r2SCAN meta-GGA gives tetragonal YPd6Al (space group P4/mmm, tetragonal) a density of states within about 0.4 eV of the Fermi level of 0.618 states/eV per atom.

HSE06 hybrid DFT predicts that a neutral O vacancy in BaOsBiO6 (space group P312) (27-atom cell) has a density of states within about 0.4 eV of the Fermi level of 0.015 states/eV per atom, a net spin moment of the cell of 5 μB and a largest spin moment on one atom of 1.499 μB.

DFT (PBEsol) gives a neutral Ta vacancy in trigonal TaTi5C4Si2 (space group P-3m1, trigonal) (simulation box of 48 atoms) a density of states within about 0.4 eV of the Fermi level of 0.302 states/eV per atom.

DFT-LDA gives Ir5Rh (space group Amm2) a density of states within about 0.4 eV of the Fermi level of 1.256 states/eV per atom.

HSE12s gives hexagonal Zr5CdPb3 (space group P63/mcm, hexagonal) a density of states within about 0.4 eV of the Fermi level of 0.640 states/eV per atom.

r2SCAN+SOC gives Ba-site Cs (next to 12 Ba) in hexagonal ordered Ba0.75Sr0.25 (space group P-6m2, hexagonal) (1 out of 27) a density of states within about 0.4 eV of the Fermi level of 1.683 states/eV per atom.

HSE06 hybrid DFT gives orthorhombic Mg2ScPd (space group Cmcm, orthorhombic) a density of states within about 0.4 eV of the Fermi level of 0.501 states/eV per atom.

DFT-LDA gives rhombohedral Ga5N4As (space group R3m, rhombohedral) a density of states within about 0.4 eV of the Fermi level of 0.103 states/eV per atom.

r2SCAN meta-GGA predicts that a neutral Mo vacancy in NbWMoCo5 (space group Amm2) (32-atom cell) (remark: doubtful) has a density of states within about 0.4 eV of the Fermi level of 0.876 states/eV per atom, a spin polarisation near the Fermi level of -14.73 %, a net spin moment of the cell of 16.3 μB and a largest spin moment on one atom of 1.412 μB.

r2SCAN meta-GGA gives a neutral In interstitial in rhombohedral CuIn4MnSe8 (space group R3m, rhombohedral) (simulation box of 28 atoms) a density of states within about 0.4 eV of the Fermi level of 0.094 states/eV per atom, a spin polarisation near the Fermi level of -5.38 %, a net spin moment of the cell of 9.87 μB and a largest spin moment on one atom of 4.463 μB.

r2SCAN meta-GGA gives Pb substituting for Sb in Ni3Sb (space group Pm-3n) (1 in 8) a density of states within about 0.4 eV of the Fermi level of 1.154 states/eV per atom.

optB86b-vdW gives Ti-site Sc in MoSi2-type Ti2Pd (space group I4/mmm, tetragonal) (1 out of 18) a density of states within about 0.4 eV of the Fermi level of 0.809 states/eV per atom.

HSE06 hybrid DFT predicts that a neutral In interstitial in cubic Y6In2CO (space group Fm-3m, cubic) (simulation box of 30 atoms) has a density of states within about 0.4 eV of the Fermi level of 0.414 states/eV per atom.

BEEF-vdW predicts that tetragonal Ta3Co2Cu (space group P4/mmm, tetragonal) has a density of states within about 0.4 eV of the Fermi level of 1.014 states/eV per atom.

HISS predicts that a neutral Ir vacancy in tetragonal SrHfIr2Al (space group I-4m2, tetragonal) (simulation box of 25 atoms) has a density of states within about 0.4 eV of the Fermi level of 0.417 states/eV per atom.

DFT (PBEsol) predicts that anti-ReO3-type trisodium nitride has a density of states within about 0.4 eV of the Fermi level of 0.686 states/eV per atom.

OFR2 gives Au substituting for Ag in Zr4Ag (space group I4/mmm) (1 in 5) a density of states within about 0.4 eV of the Fermi level of 1.020 states/eV per atom.

r2SCAN meta-GGA gives tetragonal BaPtSnGe2 (space group I4mm, tetragonal) a density of states within about 0.4 eV of the Fermi level of 0.348 states/eV per atom.

HSE06 hybrid DFT gives Li substituting for Pd (site 2 of 3) in Zr3Pd4 (space group R-3) (1 in 16) a density of states within about 0.4 eV of the Fermi level of 0.523 states/eV per atom.

DFT (PBEsol) gives orthorhombic Cd8La2LiZn (space group Pmm2, orthorhombic) a density of states within about 0.4 eV of the Fermi level of 0.498 states/eV per atom.

DFT (PBEsol) predicts that a neutral Cu vacancy in Pt5Cu (space group Cmmm) (36-atom cell) has a density of states within about 0.4 eV of the Fermi level of 1.073 states/eV per atom.

HSE12s+SOC predicts that triclinic ordered Cs0.5Rb0.5Hg (space group P-1, triclinic) has a density of states within about 0.4 eV of the Fermi level of 0.597 states/eV per atom.

HSE06 hybrid DFT gives Al-site Cd (site 1 of 3) in tetragonal Sr2MgIn3Al4 (space group P-4m2, tetragonal) (1 out of 16) a density of states within about 0.4 eV of the Fermi level of 0.226 states/eV per atom.

DFT (PBEsol) gives Au-site Ag in monoclinic CrMn2AuN (space group P2, monoclinic) (1 out of 6) a density of states within about 0.4 eV of the Fermi level of 0.832 states/eV per atom, a net spin moment of the cell of 0.067 μB and a largest spin moment on one atom of 2.668 μB.

HSE06 hybrid DFT predicts that hexagonal LaPdNi3B (space group P6/mmm, hexagonal) has a density of states within about 0.4 eV of the Fermi level of 0.337 states/eV per atom.

N12 predicts that a neutral Ag-on-Mg antisite in MgAg5Zn (space group P4/mmm) (28-atom cell) has a density of states within about 0.4 eV of the Fermi level of 0.305 states/eV per atom.

BEEF-vdW predicts that rhombohedral Zr6GaO (space group R-3, rhombohedral) has a density of states within about 0.4 eV of the Fermi level of 0.927 states/eV per atom.

v2-sregTM gives neutral H at an interstitial site in monoclinic Si11C3 (space group Cm, monoclinic) (simulation box of 42 atoms) a density of states within about 0.4 eV of the Fermi level of 0.139 states/eV per atom.

DFT (PBEsol) gives hexagonal Ba5Al6 (space group P-6m2, hexagonal) a density of states within about 0.4 eV of the Fermi level of 0.682 states/eV per atom.

vdW-DF-C09 gives Hf2Se3Te (space group P3m1) a density of states within about 0.4 eV of the Fermi level of 0.186 states/eV per atom.

rev-vdW-DF2 gives KOsOCl4 (space group P-1) (remark: doubtful: it relaxed to a cell whose proportions differ from the given one's by over 8%) a density of states within about 0.4 eV of the Fermi level of 0.582 states/eV per atom, a spin polarisation near the Fermi level of -20.28 % and a largest spin moment on one atom of 0.536 μB.

vdW-DF2 predicts that HfTi2C2N (space group P3m1) has a density of states within about 0.4 eV of the Fermi level of 0.236 states/eV per atom.